Calculated properties

[LDA on r2SCAN+rVV10 geometries] freestanding (110)-oriented rutile SnO2 (P42/mnm) film 6 cation layers thick, (2×1) supercell, clean surfaces, 2 N_O + 1 V_O per 43 Å², dopants in the outermost cation layer (remark: not checked against measurements): N solution energy E_sol (NH3 as source, H2O as by-product) = 1.703 eV per N, doping-induced change in the vacuum level difference (dopant-side surface minus opposite surface) = -0.48 eV
[PBEsol on r2SCAN+rVV10 geometries] unsupported 6-cation-layer ZrO2 (-111) slab cleaved from the monoclinic P21/c phase, bare, doped with 2 N for O and 1 O vacancy per 44 Å² cell, dopants in the second cation layer (remark: not checked against measurements; includes a move of the O vacancy to the surface): N solution energy E_sol (NH3 as source, H2O as by-product) = 2.446 eV per N, doping-induced change in the vacuum level difference (dopant-side surface minus opposite surface) = -0.43 eV